{"formula": "Cu₂Ni₂Ir", "sg": "R3̄m", "xc": "PET-OMat-S (machine-learned potential)", "bulk modulus [GPa]": 192}
{"formula": "Nb₃W", "sg": "R3̄m", "xc": "PET-OMAD-S (machine-learned potential)", "bulk modulus [GPa]": 178}